{"formula": "beta-V2O5", "sg": "P21/m", "case": "Se substituting for V (4-fold site), 1 in 8", "xc": "r2SCAN+D3(BJ)", "remark": "doubtful", "unit-cell parameter c [Å]": 7.168}